Simulation summary

Na4Ag2SbAs (Amm2) was studied in PET-MAD-S 1.6 (machine-learned potential), where its transverse speed of sound in a polycrystal equals 1.929 km/s and its elastic Debye temperature equals 219.7 K.
cubic ordered ScAuSn₀.₇₅Ge₀.₂₅ (P-43m) was studied in PET-OMat-S (machine-learned potential), where its transverse speed of sound in a polycrystal equals 2.167 km/s and its elastic Debye temperature equals 255.5 K.
orthorhombic Ta₅NbHgSn (Pmm2) was studied in SevenNet-l3i5 (machine-learned potential), where its transverse speed of sound in a polycrystal equals 1.597 km/s and its elastic Debye temperature equals 202.3 K.
Ag3PtAu2 (C2) was studied in PET-OMat-S (machine-learned potential), where its transverse speed of sound in a polycrystal equals 1.432 km/s and its elastic Debye temperature equals 186.2 K.
Within MACE-MPA-0 (machine-learned potential), rhombohedral ordered MgSn₀.₅Ge₀.₅O₃ (R3) is found to have a transverse speed of sound in a polycrystal of 3.968 km/s and an elastic Debye temperature of 593.0 K.
Within PET-OMat-S (machine-learned potential), orthorhombic ordered Ta₁.₅Nb₁.₅W (Pmmm) is found to have a transverse speed of sound in a polycrystal of 1.518 km/s and an elastic Debye temperature of 197.2 K.
Within CHGNet 0.3.0 (machine-learned potential), monoclinic TiFe₂Ni₃O₈ (C2/m) is found to have a transverse speed of sound in a polycrystal of 2.587 km/s and an elastic Debye temperature of 391.1 K.
NiCu2Au (P2/m) was studied in EAM (force field), where its transverse speed of sound in a polycrystal equals 1.525 km/s and its elastic Debye temperature equals 217.9 K.
Within GFN1-xTB (tight binding), tetragonal ordered Ga₀.₂Al₀.₈As₀.₂P₀.₈ (I-4) is found to have a transverse speed of sound in a polycrystal of 3.549 km/s and an elastic Debye temperature of 422.5 K.
monoclinic InGaAlSb₃ (Pm) was studied in PET-OMat-S+D3(BJ) (machine-learned potential), where its transverse speed of sound in a polycrystal equals 2.149 km/s and its elastic Debye temperature equals 227.3 K.
Within PBEsol, Si7Ge (P-43m) is found to have a transverse speed of sound in a polycrystal of 4.684 km/s and an elastic Debye temperature of 565.5 K.
Within PBE, cubic MgSn₃Se₄ (Pm-3m) is found to have a transverse speed of sound in a polycrystal of 2.270 km/s and an elastic Debye temperature of 252.3 K.
Within SevenNet-0 (machine-learned potential), rhombohedral Mn₃NiTi₂O₈ (R-3m) (remark: not the ground state) is found to have a transverse speed of sound in a polycrystal of 3.198 km/s and an elastic Debye temperature of 473.1 K.
Within PET-OMat-S (machine-learned potential), cubic ordered GaSb₀.₇₅As₀.₂₅ (P-43m) is found to have a transverse speed of sound in a polycrystal of 2.385 km/s and an elastic Debye temperature of 258.0 K.
Al3InPAs3 (Amm2) was studied in SevenNet-l3i5 (machine-learned potential), where its transverse speed of sound in a polycrystal equals 2.875 km/s and its elastic Debye temperature equals 329.5 K.
TeSe11 (C2) was studied in PET-OMat-S+D3(BJ) (machine-learned potential), where its transverse speed of sound in a polycrystal equals 1.658 km/s and its elastic Debye temperature equals 185.8 K.
Within r2SCAN, tetragonal ordered Ta₀.₅Nb₀.₅Te₄ (P422) is found to have a transverse speed of sound in a polycrystal of 1.840 km/s and an elastic Debye temperature of 195.4 K.
Within SevenNet-0 (machine-learned potential), triclinic ordered LiAlSi₁.₅Ge₀.₅O₆ (P1) is found to have a transverse speed of sound in a polycrystal of 4.404 km/s and an elastic Debye temperature of 670.8 K.
monoclinic ordered Cd₀.₇₅Hg₀.₂₅Te₀.₅S₀.₅ (Cm) was studied in Stillinger-Weber (force field), where its transverse speed of sound in a polycrystal equals 1.970 km/s and its elastic Debye temperature equals 212.9 K.
Within GFN1-xTB (tight binding), monoclinic In₂Ga₃AlAs₃P₃ (Cm) is found to have a transverse speed of sound in a polycrystal of 2.537 km/s and an elastic Debye temperature of 294.5 K.
Within PBEsol, cubic ordered Mg₀.₅Zn₀.₅In₂O₄ (F-43m) is found to have a transverse speed of sound in a polycrystal of 3.080 km/s and an elastic Debye temperature of 439.3 K.
monoclinic Li₄As₃PSe₈ (Cm) was studied in PET-OMat-S (machine-learned potential), where its transverse speed of sound in a polycrystal equals 1.804 km/s and its elastic Debye temperature equals 210.5 K.
Within MACE-MPA-0+D3(BJ) (machine-learned potential), monoclinic ordered BaNCSI₀.₅Cl₀.₅ (Pm) is found to have a transverse speed of sound in a polycrystal of 1.645 km/s and an elastic Debye temperature of 186.1 K.
cubic Sr₄H₃F₅ (P-43m) was studied in PET-MAD-S 1.6 (machine-learned potential), where its transverse speed of sound in a polycrystal equals 2.958 km/s and its elastic Debye temperature equals 387.1 K.